Simulation summary

trigonal ZrNb3C2P2 (P3m1, no. 156) by r2SCAN => E_f -1.0 eV per atom
rhombohedral Ca2IrPt3 (R-3m, no. 166) by r2SCAN => E_f -0.9 eV per atom
AgAlSnTe2S2 (C2) by r2SCAN => E_f -0.5 eV per atom
hexagonal TiCu2 (P6/mmm, no. 191) by RPA@r²SCAN => E_f -0.1 eV per atom